First-principles data

Crystal, Space group, Theory, Crystal density [g/cm3], Decomposition energy ΔEd (compound minus competing phases) [meV/atom], E_coh [eV/atom], Density of states at the Fermi level [per eV per atom]
Hf6Zr2B3Te6, "R-3m, rhombohedral", r2SCAN+rVV10, 9.59, 63, 5.95, 0.56